Calculated properties

| Compound | Space group | Method | E_surf [J m-2] |
|---|---|---|---|
| Sr6HfO8(111) surface | No. 225 | DFT-r2SCAN | 1.25 |